DFT results

According to TPSS, V2STe2 (P-6m2, hexagonal) (spin polarization neglected) has a DOS within ~0.4 eV of E_F of 1.029 states/eV per atom.
According to RPBE+D3, GeS2 (germanium disulphide) (Pa-3, cubic) has a DOS within ~0.4 eV of E_F of 0.432 states/eV per atom and an energy per atom referenced to the I-42d structure of 379.9 meV per atom.